First-principles data

r2SCAN gives MnPd5As (P4/mmm) (spins up-up-down) a density of states within about 0.4 eV of the Fermi energy of 0.358 states/eV per atom, a spin polarization around the Fermi energy of 7.33 % and a largest single-site spin moment (m_max) of 4.279 μB.
GLLB-SC predicts that β-cristobalite SiO2 (I-42d, No. 122) (under biaxial strain of +2.4% in the (100) plane) (remark: doubtful) has a hole conductivity effective mass (directional harmonic mean) of 2.549 m0.
MACE-MPA-0 (machine-learned potential) predicts that LaLuO3 (P3m1) has a lowest zone-centre optic mode frequency (negative when imaginary) of 81.33 1/cm.
vdW-DF-cx gives In2K3Br5 (I4/mmm, No. 139) (ε_biax = -3.6% in the (100) plane, all other strains zero) a theoretical smallest valence-to-conduction band gap at the same k-point of 1.551 eV.
PBEsol predicts that PbSi5Ge6 (P3m1) has a density of states within about 0.4 eV of the Fermi energy of 0.170 states/eV per atom.
r2SCAN gives WRuCu (I4mm) (+2% biaxial strain in the (110) plane) a density of states within about 0.2 eV of the Fermi energy of 0.911 states/eV per atom, an average electron speed at the Fermi level of 2.147 10⁵ m/s, a strain energy E_s of 16.84 meV per atom and a mean biaxial stress (tension positive) of 9.511 GPa.
MVS predicts that Co4Si (I4/m, No. 87) (spins antiparallel between neighbouring (001) planes) has a net spin moment of 0.0 Bohr magnetons per atom.
r2SCAN+D3(BJ) predicts that CaC2 (P42/mnm, No. 136) (remark: doubtful: it includes the strain energy of another functional's geometry) has an E_f of -0.1 eV per atom. In the lab, CaC2 (C11, I4/mmm) shows a formation enthalpy of -59.8 kJ/mol (298 K).